r²SCAN run on Ga8Al [I4/mmm] finished: average volume of gallium atoms by Bader partitioning = 18.2 Å^3, average volume of aluminum atoms by Bader partitioning = 15.1 Å^3